Computed values

When IrRh5V6 [C2/m, #12] is calculated with DFT-r2SCAN (remark: metallic, and in good metals electrons carry most of the heat), the bulk over shear modulus is 2.18, the longitudinal sound speed is 6.11 km/s, the transverse sound speed is 3.26 km/s, the mean sound speed is 3.64 km/s, the Debye temperature is 455 K and the minimum lattice thermal conductivity is 1.2 W/(m K).
We ran DFT-r2SCAN on Al2Mg5Sr [Immm, #71] and found that its shear modulus is 24.0 GPa, its Young's modulus is 59.7 GPa, its Poisson ratio is 0.24, its density is 2.17 g/cm³, its hydrostatic bulk modulus is 38.7 GPa and its universal anisotropy index is 1.4.
When Lu2Ta2O7Cl2 [C2/m] is calculated with r2SCAN shifted to the HSE06 gap, the refractive index at 589 nm (at 46° from c) is 2.10, the refractive index at 589 nm (at 21° from a) is 2.13 and the refractive index at 589 nm (along b) is 2.13.
We ran DFT-r2SCAN on CaAg4Al [Cmmm] and found that its states at the Fermi level is 0.42 per eV per atom.